DFT results

* wurtzite GaN (space group P63mc), interstitial Rh, charge 0, spin 1/2, about C1 symmetry, nucleus: Ga with 4 N at 1.89 to 2.12 Å and 1 Rh at 2.30 Å, 2.3 Å from the atom with the most spin: HSE (remark: the isotropic part lacks core polarization) ⁶⁹Ga isotropic hyperfine coupling -70.8 MHz, axial hyperfine coupling constant b of ⁶⁹Ga (with A∥ = a + 2b) 5.09 MHz
* c-elemental silicon, Ge_Si-Cu_i complex, charge 0, spin 1/2, about C2v symmetry, nucleus: Si with 4 Si at 2.36 Å, 4.71 Å from the atom with the most spin, mean of 2 alike: DD-PBE0 on HSE06 geometries (remark: probably depends on the cell's size) local spin population from Voronoi analysis 0.004 electrons
* clean InP(110), reaction Ga(C2H5)3(g) → Ga(C2H5)2* + C2H5* (dissociative adsorption; Ga(C2H5)2 goes to the P atom and C2H5 to the In atom) at two bonded surface atoms (bare In and bare P), 1.47 nm² cell: r2SCAN+rVV10 (remark: charges from the smooth valence density) Bader charge on the reacting P atom in the transition state -0.98 e, Bader charge on the reacting In atom in the transition state 0.96 e, Bader charge on the reacting Ga atom in the transition state 1.15 e, Bader charge on the reacting C atom in the transition state -0.34 e
* (001)-oriented polar orthorhombic Hf0.5Zr0.5O2 (space group Pca2_1) between short-circuited (110)-oriented molybdenum electrodes, 8 cation planes, ordered alloy, bcc Mo strained to fit the film, single-domain abrupt model, P vs cubic fluorite, top-interface electrode layer of Ti instead of Mo, P↓ away from the top: r2SCAN+rVV10 (remark: not checked against measurements) out-of-plane zero-field polarization of the structure at the film center, relative to cubic fluorite 59.3 μC/cm², electric displacement field at the center of the film 60.8 μC/cm², ε_zz at the film center (relative to bulk at the same in-plane lattice) -0.2 %, average out-of-plane polar displacement of cations relative to anions in the bulk 0.29 angstrom